According to a study of an altermagnet's splitting in HSE06 (with r2SCAN+U's k-mesh correction), Mn3O4 in I41/amd (remark: from a coarse k-mesh) has a HSE06 mean altermagnetic band splitting of 0.037 eV. According to r²SCAN, Hf2GaSb3 in P-4m2 has a modulus of rigidity (G) of 66 GPa and a Young's modulus of elasticity of 163 GPa.